Calculated properties

A Pb_Al center in Cu₃Al (space group No. 223) (substitution level 1/8) was studied in r²SCAN, where its electronic density of states near the Fermi level (within about 0.4 eV) equals 0.246 states/eV per atom.
A neutral Sr interstitial in Sr2SnGe2 (space group P4/mbm) (30-atom cell) was studied in BEEF-vdW (remark: doubtful: the cell's symmetry or starting geometry may have kept it from a lower structure), where its electronic density of states near the Fermi level (within about 0.4 eV) equals 0.394 states/eV per atom.